* Fe2SbCl, atomically thin sheet: DFT-PBE (remark: doubtful) electron work function 4.92 eV
* NbTi3Si4 in #6: r²SCAN+rVV10 theoretical electronic band gap 0.00 eV
* Si3CGe2 in #156: PW91 density of states within about 0.2 eV of the Fermi energy 0.124 states/eV per atom
* blue gold (AuIn2): PET-OMat-S (machine-learned potential) G_VRH 23.04 GPa, VRH Young's modulus 59.76 GPa, C11 74.75 GPa, C12 36.23 GPa, C44 25.96 GPa, Poisson's ratio (Voigt–Reuss–Hill average) 0.297